PBE predicts that half-Heusler LuAuSn (under uniaxial strain of +0.8% in the [001] direction) has a theoretical density of 11.07 g/cm3, a mean distance to the closest neighbouring atom of 2.881 Å, a minimum first-shell distance around Sn of 2.881 Å, a maximum distance from Sn to its first-shell neighbors of 2.881 Å and an average lateral strain of -0.256 %.

PBE+D3(BJ) gives trigonal W2SSe3 [#156] a theoretical density of 9.171 g/cm3, a mean distance to the closest neighbouring atom of 2.494 Å, an a-axis lattice constant of 3.248 Å, a lattice constant c of 12.62 Å and a W-site bond length averaged over the 6 nearest neighbours of 2.504 Å.

PBEsol gives orthorhombic MnPdF4 [#65] a theoretical density of 4.983 g/cm3, a mean distance to the closest neighbouring atom of 2.036 Å, an a-axis lattice constant of 6.983 Å, a b-axis lattice constant of 7.028 Å, a lattice constant c of 3.224 Å and a Pd-site bond length averaged over the 6 nearest neighbours of 2.220 Å.

PBE gives rhombohedral SrAsFeSnO6 [#146] a theoretical density of 5.276 g/cm3, a mean distance to the closest neighbouring atom of 1.997 Å, an a-axis lattice constant of 5.709 Å, a lattice constant c of 14.49 Å and a Sn-site bond length averaged over the 3 nearest neighbours of 2.011 Å.